Calculated properties

Rh₂NiCu₅ (C2/m, no. 12) by PBEsol => formation energy 0.12 eV/atom